Computed values

The (010) surface plane of Ca6GaZn5 (Cmmm, No. 65) (thickness t = 15.3 Å) was studied in DFT-r2SCAN, where its surface formation energy equals 0.7 J/m^2.
The (100) surface plane of CaPPd2Si (I4mm, No. 107) (thickness t = 6.2 Å) was studied in DFT (LDA), where its work function Φ equals 4.3 eV.